DFT results

Within rSCAN, δ-Pd2Al3 (P-3m1) is found to have an electronic density of states near the Fermi level (within about 0.2 eV) of 0.216 states/eV per atom.
Within PBE, HfTiSi2O8 (Pm) ((001) in-plane biaxial strain of -1%) is found to have a maximum first-shell Ti–neighbour separation r_max of 2.043 Å and an ε⊥ (normal to the (001) plane) of 1.005 %.